Calculated properties

In the lab, AlLaSrO4 (I4/mmm) shows a thermal conductivity of 6.1 W/(m K) (single crystal, Yb-doped laser crystal).
Task: estimate the Boltzmann equation in PET-MAD, on a structure that the potential relaxed and DFT didn't result for AlLaSrO4 in I4mm (temperature: 300).
Answer: Tr(κ_L)/3 at 300 K (BTE, ML interatomic potential) 7.74 W m⁻¹ K⁻¹, BTE-calculated κ_latt in the direction of easiest heat flow at 300 K (ML interatomic potential) 8.94 W m⁻¹ K⁻¹, phonon thermal conductivity κ_ph in the direction where it is lowest, from the Boltzmann equation with an ML potential at 300 K 5.33 W m⁻¹ K⁻¹, max/min LTC anisotropy at 300 K (MLIP-BTE) 1.68, orientation-averaged phonon thermal conductivity at 300 K excluding phonon-isotope scattering (BTE with MLIP force constants) 7.75 W m⁻¹ K⁻¹ and MLIP-predicted mean relative line width of the phonon modes at 300 K from the Peierls-Boltzmann equation 2.50 %

Task: estimate the Boltzmann equation in PET-MAD, on a structure that the potential relaxed and DFT didn't result for PdO2 in Pnnm (temperature: 300).
Answer: Tr(κ_L)/3 at 300 K (BTE, ML interatomic potential) 33.75 W m⁻¹ K⁻¹, BTE-calculated κ_latt in the direction of easiest heat flow at 300 K (ML interatomic potential) 45.06 W m⁻¹ K⁻¹, phonon thermal conductivity κ_ph in the direction where it is lowest, from the Boltzmann equation with an ML potential at 300 K 26.58 W m⁻¹ K⁻¹, max/min LTC anisotropy at 300 K (MLIP-BTE) 1.70, orientation-averaged phonon thermal conductivity at 300 K excluding phonon-isotope scattering (BTE with MLIP force constants) 35.30 W m⁻¹ K⁻¹ and MLIP-predicted mean relative line width of the phonon modes at 300 K from the Peierls-Boltzmann equation 0.80 %

Task: estimate the Boltzmann equation in PET-OMat, on a structure that the potential relaxed and DFT didn't result for SrV4O9 in P4/n (temperature: 300).
Answer: Tr(κ_L)/3 at 300 K (BTE, ML interatomic potential) 4.83 W m⁻¹ K⁻¹, BTE-calculated κ_latt in the direction of easiest heat flow at 300 K (ML interatomic potential) 5.84 W m⁻¹ K⁻¹, phonon thermal conductivity κ_ph in the direction where it is lowest, from the Boltzmann equation with an ML potential at 300 K 2.82 W m⁻¹ K⁻¹, max/min LTC anisotropy at 300 K (MLIP-BTE) 2.07, orientation-averaged phonon thermal conductivity at 300 K excluding phonon-isotope scattering (BTE with MLIP force constants) 4.85 W m⁻¹ K⁻¹ and MLIP-predicted mean relative line width of the phonon modes at 300 K from the Peierls-Boltzmann equation 1.43 %

Task: estimate the Boltzmann equation in PET-MAD, on a structure that the potential relaxed and DFT didn't result for RbHgAlTe3 in C2/c (temperature: 300).
Answer: Tr(κ_L)/3 at 300 K (BTE, ML interatomic potential) 0.35 W m⁻¹ K⁻¹, BTE-calculated κ_latt in the direction of easiest heat flow at 300 K (ML interatomic potential) 0.50 W m⁻¹ K⁻¹, phonon thermal conductivity κ_ph in the direction where it is lowest, from the Boltzmann equation with an ML potential at 300 K 0.26 W m⁻¹ K⁻¹, max/min LTC anisotropy at 300 K (MLIP-BTE) 1.93, orientation-averaged phonon thermal conductivity at 300 K excluding phonon-isotope scattering (BTE with MLIP force constants) 0.35 W m⁻¹ K⁻¹ and MLIP-predicted mean relative line width of the phonon modes at 300 K from the Peierls-Boltzmann equation 3.60 %